Computed values

Mn(CO)3⁻ formation through loss of neutral NH2 in DEA to gaseous Mn(NH2)(CO)3 by CCSD(T)//ωB97X-D3(BJ) (remark: not checked against measurements; some of this molecule's thresholds have a large triples correction; a ground state's spin is unsure) → 0 K thermochemical threshold energy 2.51 eV
zirconium nitride (#225), tensile loading in the [111] direction, uniaxial stress state by r2SCAN (remark: past the first instability in r2SCAN) → true axial stress σt under 50% tensile strain 89.5 GPa
TiCpCl3 adsorbed on Al-terminated γ-TiAl(110) precovered with 17.5 Al per nm², supercell area of 1.37 nm² by optB88-vdW//rev-vdW-DF2 (remark: the same calculation in rev-vdW-DF2 missed its lab check on clean surfaces; an adsorbed state may be short-lived) → binding energy to the surface (negative if bound) -1.33 eV
amorphous In-Zn oxide (In:Zn = 1:5), O atom (of a hydroxyl; neighbours Zn at 1.94 Å (which has 4 O), Zn at 1.97 Å (4 O), Zn at 2.40 Å (4 O); H at 1.014 Å; 1.01 Å from the defect) at interstitial H (charge +1; as a hydroxyl; nearest metals Zn at 2.3 Å, Zn at 2.4 Å, Zn at 2.5 Å, Zn at 2.6 Å and Zn at 3.1 Å), 1 eV broadening, energy scale calibrated to ZnO's measured peak by r2SCAN with half a core hole (remark: not checked against measurements; a learned potential made the glass) → O K-edge absorption cross section at the 1st of 2 peaks 0.84 Mb, σ_peak (O K-edge, 2nd of 2 peaks) 1.25 Mb
aqueous conversion of [Cu(NH2OH)3(H2O)3]²⁺ (octahedral, doublet, ligand bound by 1 O on N and 2 amine N, protonated at O on N ×2 and amine N) to [Cu(NH2OH)3(H2O)2]²⁺ (square pyramidal, doublet, ligand bound by 1 O on N and 2 amine N, protonated at O on N ×2 and amine N), balanced by liquid water; ligand, in any protonation state: hydroxylamine by LC-ωPBE-D3(BJ)/SMD//B3LYP-D4 with no outer waters (remark: not checked against measurements) → standard ΔG at 25 °C -2.5 kJ mol⁻¹
zinc blende indium phosphide, Bi_In center, net spin moment: 0 μB for charge +2, 1 μB for charge +1 by HSE06 (remark: such values missed their lab check) → E(q = +2, Req of q = +1) − E(q = +2, Req of q = +2) 0.19 eV, S (q = +2, from the q = +1 geometry) 7.6, energy of the effective phonon mode at charge +2, 1D configuration coordinate for the +2/+1 transition 24 meV, E(q = +1, Req of q = +2) − E(q = +1, Req of q = +1) 0.21 eV, S (q = +1, from the q = +2 geometry) 8.3, energy of the effective phonon mode at charge +1, 1D configuration coordinate for the +2/+1 transition 24 meV
Ru-site Re in amorphous Ru70Ta30, avg. over sites by RPBE on r2SCAN geometries (remark: the same calculation in r2SCAN missed its lab check; a learned potential made the glass; sites were chosen for an easy hop of the host's atom) → relative activation energy for vacancy hopping vs Ru (barrier difference less binding) 0.07 eV
2H-phase MoTe2 (P63/mmc) with 2.08% Ge-for-Te substitution (dopant concentration 5.4×10²⁰ cm⁻³), charge-neutral periodic doped supercell of the layered bulk, at the pristine r2SCAN+rVV10 lattice parameters by r2SCAN+rVV10 (remark: not checked against measurements) → ⟨Δa/a⟩ expected on full cell relaxation 0.007 %, strain along the c axis if the cell were allowed to relax -0.202 %, relative linear expansion perpendicular to c expected on cell optimization 0.112 %, doping-induced linear strain coefficient β (ε = βN) 0.13 Å³, calculated strain-only band gap change ΔEg on doping -0.014 eV
monoclinic zirconia (#14), nearest-neighbor N_O–N_O pair, charge +1, spin 1/2, on the O site with 3 Zr at a mean 2.09 Å and the O site with 3 Zr at a mean 2.09 Å, about C1 symmetry, nucleus: Zr with 5 O at 2.10 to 2.19 Å and 2 N at 2.11 to 2.21 Å, 2.11 Å from the atom with the most spin by HSE06 (remark: the isotropic part lacks core polarization) → b(⁹¹Zr) (axial hf coupling, A∥ = a + 2b) -1.61 MHz
β-gallium oxide, nearest-neighbor Sn_Ga–V_Ga pair, charge -1, spin 1/2, on the Ga site with 4 O at a mean 1.84 Å and the Ga site with 4 O at a mean 1.84 Å, about Cs symmetry, nucleus: Ga with 4 O at 1.83 to 1.86 Å, 4.28 Å from the atom with the most spin by r2SCAN on HSE06 geometries (remark: this charge is never the stable one) → ⁶⁹Ga quadrupolar coupling constant CQ 15.1 MHz, net spin within the atom's Voronoi cell 0.000 electrons
Al0.67Sc0.33N (wurtzite), Zn content 4.17% and Si content 4.17% of cation sites, cell relaxed to zero stress, single Al28Sc16Si2Zn2N48 SQS, all units switched together via the layered hexagonal phase by LDA (remark: the same calculation in r2SCAN+rVV10 missed its lab check; real films switch at far lower fields) → homogeneous-switching coercive field from the path's steepest slope, forward 8.1 MV/cm, backward-switching intrinsic Ec, from the steepest gradient of the energy–polarization path 8.1 MV/cm
rhombohedral LaAlO3 (R-3c), Sr on La's site next to interstitial H, charge 0, C1 symmetry, local vibrational mode: the 3rd highest of 3, a bend or wag of H across its bond to O by PBEsol at r2SCAN's lattice → harmonic vibrational frequency 1056 1/cm